{"formula": "CuLaLuNi", "sg": "Amm2, No. 38", "xc": "LDA", "mean density of states in a window of roughly ±0.2 eV centred on EF [states/eV per atom]": 0.773, "average Fermi velocity [10⁵ m/s]": 3.203}
{"formula": "MoP", "sg": "P-6m2", "case": "+4.5% shear strain between [0001] and [11-20]", "xc": "HSE06", "mean density of states in a window of roughly ±0.2 eV centred on EF [states/eV per atom]": 0.286, "average Fermi velocity [10⁵ m/s]": 7.870, "energy relative to the unstrained structure [meV/atom]": 17.01, "shear stress σs [GPa]": 8.583}
{"formula": "ordered PtSe₁.₅Te₀.₅", "sg": "P3m1, No. 156", "case": "-2% strain applied along the [11̄00] axis", "xc": "r²SCAN+D3(BJ)", "mean density of states in a window of roughly ±0.2 eV centred on EF [states/eV per atom]": 0.242, "energy relative to the unstrained structure [meV/atom]": 3.151, "uniaxial stress σ (positive in tension) [GPa]": -2.290}
{"formula": "NPdZn₃", "sg": "Pm3̄m, No. 221", "case": "lattice fixed to that of PdCu₃N", "xc": "LDA", "mean density of states in a window of roughly ±0.2 eV centred on EF [states/eV per atom]": 0.320}
{"formula": "AlIn₂Ti₃", "sg": "P4/mmm, No. 123", "xc": "rev-vdW-DF2", "mean density of states in a window of roughly ±0.2 eV centred on EF [states/eV per atom]": 0.953}
{"formula": "Pt₂Ta", "sg": "Cmcm, No. 63", "case": "shear strain of +4.5% between the [001] and [100] directions", "xc": "HSE06", "mean density of states in a window of roughly ±0.2 eV centred on EF [states/eV per atom]": 0.280, "energy relative to the unstrained structure [meV/atom]": 11.34, "shear stress σs [GPa]": 4.936}
{"formula": "FeB-type BMn", "sg": "Pnma, No. 62", "xc": "optB88-vdW", "mean density of states in a window of roughly ±0.2 eV centred on EF [states/eV per atom]": 0.582, "spin polarization around the Fermi energy [%]": 34.44, "largest single-site spin moment (m_max) [μ_B]": 1.899}
{"formula": "ordered Sr₀.₅Ca₁.₅Zn", "sg": "P4/mmm, No. 123", "xc": "r2SCAN", "mean density of states in a window of roughly ±0.2 eV centred on EF [states/eV per atom]": 0.786, "Drude plasma energy ħω_p averaged over directions [eV]": 4.171, "intraband plasma energy for polarisation parallel to the basal plane [eV]": 4.359, "direction-averaged ρλ [10⁻¹⁶ Ω m²]": 15.77, "in-plane ρλ product [10⁻¹⁶ Ω m²]": 15.20, "ρλ product along [001] [10⁻¹⁶ Ω m²]": 17.05}
{"formula": "AsNiZr", "sg": "P6₃/mmc, No. 194", "xc": "r2SCAN", "mean density of states in a window of roughly ±0.2 eV centred on EF [states/eV per atom]": 0.576, "isotropic shear modulus μ (Hill approximation) [GPa]": 79.11, "E_VRH [GPa]": 204.3, "elastic stiffness coefficient c11 [GPa]": 305.4, "elastic stiffness coefficient c12 [GPa]": 167.0, "elastic stiffness coefficient c13 [GPa]": 88.77}
{"formula": "Au₂Ti", "sg": "I4/mmm, No. 139", "case": "(100) biaxial strain, ε = -1.2%", "xc": "HSE06", "mean density of states in a window of roughly ±0.2 eV centred on EF [states/eV per atom]": 0.323, "spin polarization around the Fermi energy [%]": 33.61, "largest single-site spin moment (m_max) [μ_B]": 0.696, "energy relative to the unstrained structure [meV/atom]": 0.524, "mean biaxial stress (tension positive) [GPa]": -0.624}
{"formula": "BaCuZn₃", "sg": "I4mm, No. 107", "case": "lattice fixed to that of BaPtZn₃", "xc": "HSE06", "mean density of states in a window of roughly ±0.2 eV centred on EF [states/eV per atom]": 0.592}
{"formula": "C49-Si₂Ti", "case": "+2% biaxial (100) strain at constant perpendicular cell length", "xc": "PBEsol", "mean density of states in a window of roughly ±0.2 eV centred on EF [states/eV per atom]": 0.273, "energy relative to the unstrained structure [meV/atom]": 10.90, "mean biaxial stress (tension positive) [GPa]": 6.013}
{"formula": "AuPd₂Sc₃", "sg": "P4/mmm, No. 123", "case": "lattice fixed to that of Sc₃Pd₂Ni", "xc": "PBEsol", "mean density of states in a window of roughly ±0.2 eV centred on EF [states/eV per atom]": 0.719, "Drude plasma energy ħω_p averaged over directions [eV]": 6.165, "intraband plasma energy for polarisation parallel to the basal plane [eV]": 6.376, "c-axis Drude plasma frequency [eV]": 5.721, "direction-averaged ρλ [10⁻¹⁶ Ω m²]": 7.770, "in-plane ρλ product [10⁻¹⁶ Ω m²]": 7.414}
{"formula": "Al₃Ca₃IrSi₂", "sg": "P6̄2m, No. 189", "xc": "HSEsol+SOC", "remark": "doubtful", "mean density of states in a window of roughly ±0.2 eV centred on EF [states/eV per atom]": 0.502}
{"formula": "β-AgMgSb", "xc": "SCAN+rVV10", "mean density of states in a window of roughly ±0.2 eV centred on EF [states/eV per atom]": 0.115}
{"formula": "CoP₂W", "sg": "P6₃/mmc, No. 194", "xc": "r²SCAN+rVV10", "mean density of states in a window of roughly ±0.2 eV centred on EF [states/eV per atom]": 0.455}
{"formula": "Bi₃Sr₂", "sg": "Immm, No. 71", "case": "lattice fixed to that of Ba₂Bi₃", "xc": "PBEsol", "mean density of states in a window of roughly ±0.2 eV centred on EF [states/eV per atom]": 0.464}
{"formula": "Mo3Rh2Co", "sg": "P-6m2", "case": "at 4 GPa", "xc": "PBEsol+SOC", "mean density of states in a window of roughly ±0.2 eV centred on EF [states/eV per atom]": 1.042, "largest single-site spin moment (m_max) [μ_B]": 0.005}
{"formula": "SrPbCu2O2S2", "sg": "P3m1", "xc": "rVV10", "mean density of states in a window of roughly ±0.2 eV centred on EF [states/eV per atom]": 0.829}
{"formula": "VMoSi", "sg": "Ima2", "case": "on the lattice of TiMoSi", "xc": "PBEsol", "mean density of states in a window of roughly ±0.2 eV centred on EF [states/eV per atom]": 1.028, "Drude plasma energy ħω_p averaged over directions [eV]": 3.523, "direction-averaged ρλ [10⁻¹⁶ Ω m²]": 11.27}
{"formula": "MoRu₃", "sg": "Pmm2, No. 25", "xc": "MS-PBEl", "mean density of states in a window of roughly ±0.2 eV centred on EF [states/eV per atom]": 0.882, "average Fermi velocity [10⁵ m/s]": 4.545}
{"formula": "C₂Mo₄SiZn", "sg": "P6̄m2, No. 187", "case": "lattice fixed to that of Mo₄ZnGaC₂", "xc": "SOGGA11", "remark": "doubtful: the average over energy may be far from the value at the Fermi level itself, and can even change the other way", "mean density of states in a window of roughly ±0.2 eV centred on EF [states/eV per atom]": 0.480}
{"formula": "TaIr3Al2", "sg": "P4/mmm", "xc": "r2SCAN", "mean density of states in a window of roughly ±0.2 eV centred on EF [states/eV per atom]": 0.249, "Drude plasma energy ħω_p averaged over directions [eV]": 6.163, "intraband plasma energy for polarisation parallel to the basal plane [eV]": 6.168, "c-axis Drude plasma frequency [eV]": 6.153, "direction-averaged ρλ [10⁻¹⁶ Ω m²]": 12.00, "in-plane ρλ product [10⁻¹⁶ Ω m²]": 11.30}
{"formula": "Ag₃InSb₂", "sg": "I4/mmm, No. 139", "xc": "r²SCAN+rVV10", "remark": "doubtful", "mean density of states in a window of roughly ±0.2 eV centred on EF [states/eV per atom]": 0.354}
{"formula": "LaRhSi₂", "sg": "R3̄m, No. 166", "xc": "AM05", "mean density of states in a window of roughly ±0.2 eV centred on EF [states/eV per atom]": 0.386, "average Fermi velocity [10⁵ m/s]": 4.384}
{"formula": "TaZnAl2", "sg": "P4/mmm", "xc": "PBEsol", "mean density of states in a window of roughly ±0.2 eV centred on EF [states/eV per atom]": 0.438, "average Fermi velocity [10⁵ m/s]": 6.182, "isotropic shear modulus μ (Hill approximation) [GPa]": 79.29, "E_VRH [GPa]": 199.5, "elastic stiffness coefficient c11 [GPa]": 215.6, "elastic stiffness coefficient c12 [GPa]": 111.5}
{"formula": "LuNi4Au", "sg": "F-43m", "xc": "vdW-DF", "mean density of states in a window of roughly ±0.2 eV centred on EF [states/eV per atom]": 1.080}
{"formula": "BaCu2As2", "sg": "P4/nmm", "xc": "PBEsol", "mean density of states in a window of roughly ±0.2 eV centred on EF [states/eV per atom]": 0.382}
{"formula": "HfLu₂N₃", "sg": "P3̄m1, No. 164", "xc": "WC", "mean density of states in a window of roughly ±0.2 eV centred on EF [states/eV per atom]": 0.167}
{"formula": "ScSi", "sg": "Pnma, No. 62", "xc": "HSE06", "mean density of states in a window of roughly ±0.2 eV centred on EF [states/eV per atom]": 0.337}
{"formula": "Y5Ga", "sg": "P4/mmm", "xc": "HSE06", "mean density of states in a window of roughly ±0.2 eV centred on EF [states/eV per atom]": 1.037}
{"formula": "Ga₃InPSb₃", "sg": "P3m1, No. 156", "case": "-2% strain applied along the [11̄00] axis", "xc": "r²SCAN+rVV10", "mean density of states in a window of roughly ±0.2 eV centred on EF [states/eV per atom]": 0.068, "energy relative to the unstrained structure [meV/atom]": 2.793, "uniaxial stress σ (positive in tension) [GPa]": -1.601}